First-principles data

formula, case, theory, remark, result
"TiN(111) covered by a complete O layer continuing the N sublattice, with H on one third of the O atoms", "reaction O-H* + Mo(NMe2)4 → O-Mo(NMe2)3* + HNMe2 (Mo(NMe2)4 = tetrakis(dimethylamido)molybdenum), cell footprint 0.93 nm², gas pressure set to 10 Pa", transition-state theory on optB88-vdW//r2SCAN+rVV10, "r2SCAN+rVV10 missed its lab check on sticking probabilities; a lower, reacted state exists; from a constrained structure, not a true saddle; with estimated vibrations", "log10(net TOF / s⁻¹) at 150 °C, without competing reactions 4.2; log10(net TOF / s⁻¹) at 250 °C, without competing reactions 4.1; log10(net TOF / s⁻¹) at 350 °C, without competing reactions 4.1; log10(net TOF / s⁻¹) at 450 °C, without competing reactions 3.6"
clean Ru(0001) surface, "reaction Hf(NEtMe)4 → Hf(NEtMe)3* + NEtMe* (Hf(NEtMe)4 = tetrakis(ethylmethylamido)hafnium) at a full inhibitor layer of ethanol (bound by EtOH → C2H5O* + ½ H2; 5.7 per nm²), less one molecule per cell,, cell footprint 1.57 nm², gas pressure set to 10 Pa", transition-state theory on r2SCAN+rVV10, "not checked against measurements; a product has no bond to the surface, and might desorb; from a constrained structure, not a true saddle; includes a rearrangement of the surface; the inhibitors move aside, over an unknown barrier; the product can fall back, so it assumes a further step that takes 1 s; with estimated vibrations", "log10(net TOF / s⁻¹) at 150 °C, without competing reactions -8.0; log10(net TOF / s⁻¹) at 250 °C, without competing reactions -7.9; log10(net TOF / s⁻¹) at 350 °C, without competing reactions -9.4"
"hydroxylated m-ZrO2(-111), bridging OH coverage 4.5 nm⁻²", "reaction [C2H5O]* + Hf(NMe2)4 → NMe2* + [C2H5O]Hf(NMe2)3 (Hf(NMe2)4 = tetrakis(dimethylamido)hafnium) at a full inhibitor layer of ethanol (bound by EtOH + OH* → C2H5O* + H2O; 4.5 per nm²), cell footprint 1.33 nm², gas pressure set to 10 Pa", transition-state theory on optB88-vdW//r2SCAN+rVV10, "not checked against measurements; from a constrained structure, not a true saddle; other bonds change too; with estimated vibrations", "log10(net TOF / s⁻¹) at 150 °C, without competing reactions -17.8; log10(net TOF / s⁻¹) at 250 °C, without competing reactions -15.9; log10(net TOF / s⁻¹) at 350 °C, without competing reactions -14.7"
bare TiSi2 (C54) (001), "reaction MoCp2H2 → MoH2(C5H5)* + C5H5* (MoCp2H2 = bis(cyclopentadienyl)dihydridomolybdenum), cell footprint 1.57 nm², gas pressure set to 10 Pa", transition-state theory on r2SCAN+rVV10, this method missed its lab check on sticking probabilities; a higher saddle may lie on the way; other bonds change too; the adsorbed molecule has a nearly broken bond; the slab has a lower form; with estimated vibrations, "log10(net TOF / s⁻¹) at 150 °C, without competing reactions -0.5; log10(net TOF / s⁻¹) at 250 °C, without competing reactions 2.2; log10(net TOF / s⁻¹) at 350 °C, without competing reactions 3.8; log10(net TOF / s⁻¹) at 450 °C, without competing reactions 4.1"
"model SiOCH: methylated a-SiO2, 2.8 Si-CH3 nm⁻², 1.4 OH nm⁻²", "reaction OH* + MeSH → SMe* + H2O (MeSH = methanethiol), cell footprint 1.45 nm², gas pressure set to 10 Pa", transition-state theory on HSE06-D3(BJ)//r2SCAN+rVV10, r2SCAN+rVV10 missed its lab check on sticking probabilities; one patch of a glass that a learned potential made; the slab may have a lower form; with estimated vibrations, "log10(net TOF / s⁻¹) at 150 °C, without competing reactions -12.8; log10(net TOF / s⁻¹) at 250 °C, without competing reactions -10.3; log10(net TOF / s⁻¹) at 350 °C, without competing reactions -8.7; log10(net TOF / s⁻¹) at 450 °C, without competing reactions -7.5"
OH-terminated amorphous HfO2 (6.7 OH nm⁻²), "reaction TiCl4 → TiCl3* + Cl*, cell footprint 1.19 nm², gas pressure set to 10 Pa", transition-state theory on ωB97M-V//r2SCAN+rVV10, "r2SCAN+rVV10 missed its lab check on sticking probabilities; a lower path may exist; a proton moves first, over the path's highest saddle; includes a surface proton's move; one patch of a glass that a learned potential made; other bonds change too; the adsorbed molecule has a nearly broken bond; the product can fall back, so it assumes a further step that takes 1 s", "log10(net TOF / s⁻¹) at 150 °C, without competing reactions -4.7; log10(net TOF / s⁻¹) at 250 °C, without competing reactions -3.8; log10(net TOF / s⁻¹) at 350 °C, without competing reactions -3.2; log10(net TOF / s⁻¹) at 450 °C, without competing reactions -2.8"
amorphous WO3 with 4.1 OH/nm² (model of the native oxide on W), "reaction HfCp(OMe)3 → Hf(C5H5)(OMe)2* + OMe* (HfCp(OMe)3 = (cyclopentadienyl)trimethoxohafnium), cell footprint 1.46 nm², gas pressure set to 10 Pa", transition-state theory on ωB97M-V//r2SCAN+rVV10, "r2SCAN+rVV10 missed its lab check on sticking probabilities; a lower path may exist; a structure isn't fully relaxed; one patch of a glass that a learned potential made; other bonds change too; the adsorbed molecule has a nearly broken bond; the product can fall back, so it assumes a further step that takes 1 s; with estimated vibrations", "log10(net TOF / s⁻¹) at 150 °C, without competing reactions -4.5; log10(net TOF / s⁻¹) at 250 °C, without competing reactions -4.6; log10(net TOF / s⁻¹) at 350 °C, without competing reactions -6.8; log10(net TOF / s⁻¹) at 450 °C, without competing reactions -8.5"
OH-terminated amorphous TiO2 (4.1 OH nm⁻²), "reaction Mo(NtBu)2(NMe2)2 → Mo(NtBu)2(NMe2)* + NMe2* (Mo(NtBu)2(NMe2)2 = bis(tert-butylimido)bis(dimethylamido)molybdenum), cell footprint 1.46 nm², gas pressure set to 10 Pa", transition-state theory on optB88-vdW//r2SCAN+rVV10, "r2SCAN+rVV10 missed its lab check on sticking probabilities; a higher saddle may lie on the way; a lower path may exist; one patch of a glass that a learned potential made; the product can fall back, so it assumes a further step that takes 1 s; the saddle covers only part of the step; the saddle may be that of another motion; with estimated vibrations", "log10(net TOF / s⁻¹) at 150 °C, without competing reactions -1.5; log10(net TOF / s⁻¹) at 250 °C, without competing reactions -4.9; log10(net TOF / s⁻¹) at 350 °C, without competing reactions -7.2; log10(net TOF / s⁻¹) at 450 °C, without competing reactions -8.9"
clean W(110) surface, "reaction Mo(CO)6 → Mo(CO)5* + CO* at a full inhibitor layer of bis(dimethylamino)dimethylsilane (bound by SiMe2(NMe2)2 → SiC4H12N* + C2H6N*; 1.3 per nm²), less one molecule per cell,, cell footprint 1.48 nm², gas pressure set to 10 Pa", transition-state theory on r2SCAN+rVV10, not checked against measurements; an unconfirmed saddle; with estimated vibrations, "log10(net TOF / s⁻¹) at 150 °C, without competing reactions 4.2; log10(net TOF / s⁻¹) at 250 °C, without competing reactions 4.1; log10(net TOF / s⁻¹) at 350 °C, without competing reactions 4.1"
a-Si3N4 surface bearing 4.3 NH2 groups and 4.3 NH groups per nm², "reaction Hthd → thd* + H* (by O-H scission, opening one of the surface's Si-N bonds; Hthd = 2,2,6,6-tetramethyl-3,5-heptanedione (enol)), cell footprint 2.33 nm², gas pressure set to 10 Pa", transition-state theory on HSE06-D3(BJ)//r2SCAN+rVV10, "r2SCAN+rVV10 missed its lab check on sticking probabilities; its edge-sharing tetrahedra may be unusually reactive; one patch of a glass that a learned potential made; the product can fall back, so it assumes a further step that takes 1 s; the slab has a lower form; with estimated vibrations", "log10(net TOF / s⁻¹) at 150 °C, without competing reactions -9.2; log10(net TOF / s⁻¹) at 250 °C, without competing reactions -10.3; log10(net TOF / s⁻¹) at 350 °C, without competing reactions -11.1; log10(net TOF / s⁻¹) at 450 °C, without competing reactions -11.7"
disordered RuO2 adlayer on Ru(0001) with surface OH coverage of 3.8 per nm² (model of native RuOx on Ru), "reaction Ru(tmm)(CO)3 → Ru(tmm)(CO)2* + CO (Ru(tmm)(CO)3 = tricarbonyl(trimethylenemethane)ruthenium) at a full inhibitor layer of (dimethylamino)trimethylsilane (bound by SiMe3(NMe2) + H* → SiC3H9* + C2H7N; 2.5 per nm²), cell footprint 1.57 nm², gas pressure set to 10 Pa", transition-state theory on rev-vdW-DF2//r2SCAN+rVV10, "not checked against measurements; a surface atom is drawn up, over an unknown barrier; from a constrained structure, not a true saddle; its electronic state is in doubt; one patch of a glass that a learned potential made; the true top may be higher; with estimated vibrations", "log10(net TOF / s⁻¹) at 150 °C, without competing reactions -23.8; log10(net TOF / s⁻¹) at 250 °C, without competing reactions -19.5; log10(net TOF / s⁻¹) at 350 °C, without competing reactions -16.5"
clean Pt(111) surface, "reaction Hf(NMe2)4 → C8H23HfN4* + H* (by C-H scission; Hf(NMe2)4 = tetrakis(dimethylamido)hafnium), cell footprint 1.07 nm², gas pressure set to 10 Pa", transition-state theory on rev-vdW-DF2//r2SCAN+rVV10, this method missed its lab check on sticking probabilities; assumes that the H is carried off; its electronic state is in doubt, "log10(net TOF / s⁻¹) at 150 °C, without competing reactions 4.1; log10(net TOF / s⁻¹) at 250 °C, without competing reactions 4.1; log10(net TOF / s⁻¹) at 350 °C, without competing reactions 4.0; log10(net TOF / s⁻¹) at 450 °C, without competing reactions 4.0"
pristine Si(100) with tilted dimers in a p(2×2) arrangement, "reaction SnCl4 → SnCl3* + Cl*, cell footprint 1.18 nm², gas pressure set to 10 Pa", transition-state theory on optB88-vdW//r2SCAN+rVV10, "r2SCAN+rVV10 missed its lab check on sticking probabilities; a lower, reacted state exists; an upper limit; no saddle was found", "log10(net TOF / s⁻¹) at 150 °C, without competing reactions 4.2; log10(net TOF / s⁻¹) at 250 °C, without competing reactions 4.2; log10(net TOF / s⁻¹) at 350 °C, without competing reactions 4.1; log10(net TOF / s⁻¹) at 450 °C, without competing reactions 4.1"
"Si0.5Ge0.5(100)-(2×1), with one H on each dimer atom", "reaction Si-H* + Si2H6 → Si-SiH2(SiH3)* + H2, 1.22 nm² cell, gas at 10 Pa", transition-state theory on optB88-vdW//r2SCAN+rVV10, r2SCAN+rVV10 missed its lab check on sticking probabilities; one random arrangement of the alloy; other bonds change too; with estimated vibrations, "log10(net TOF / s⁻¹) at 150 °C, without competing reactions -18.4; log10(net TOF / s⁻¹) at 250 °C, without competing reactions -14.7; log10(net TOF / s⁻¹) at 350 °C, without competing reactions -12.1; log10(net TOF / s⁻¹) at 450 °C, without competing reactions -10.3"
amorphous Al2O3 with 7.2 OH per nm², "reaction SiH3(nBu) → SiH2(nBu)* + H* (SiH3(nBu) = butylsilane), 1.11 nm² cell, gas at 10 Pa", transition-state theory on ωB97M-V//r2SCAN+rVV10, "r2SCAN+rVV10 missed its lab check on sticking probabilities; includes a surface proton's move; one patch of a glass that a learned potential made; the product can fall back, so it assumes a further step that takes 1 s; the product is barely a minimum; the slab has a lower form; with estimated vibrations", "log10(net TOF / s⁻¹) at 150 °C, without competing reactions -16.3; log10(net TOF / s⁻¹) at 250 °C, without competing reactions -16.1; log10(net TOF / s⁻¹) at 350 °C, without competing reactions -16.0; log10(net TOF / s⁻¹) at 450 °C, without competing reactions -16.0"
bare Cu(111), "reaction OctSH → SH* + C8H17* (OctSH = 1-octanethiol), 1.48 nm² cell, gas at 10 Pa", transition-state theory on rev-vdW-DF2//r2SCAN+rVV10, "this method missed its lab check on sticking probabilities; the product can fall back, so it assumes a further step that takes 1 s; with estimated vibrations", "log10(net TOF / s⁻¹) at 150 °C, without competing reactions -2.8; log10(net TOF / s⁻¹) at 250 °C, without competing reactions -5.0; log10(net TOF / s⁻¹) at 350 °C, without competing reactions -6.7; log10(net TOF / s⁻¹) at 450 °C, without competing reactions -7.9"